compound  case  functional  distance between Au and its nearest neighbor O in the +3 charge state [angstrom]  distance between Au and its nearest neighbor O in the +1 charge state [angstrom]
tetragonal lead titanate  Au interstitial  DFT-r2SCAN  1.98  2.06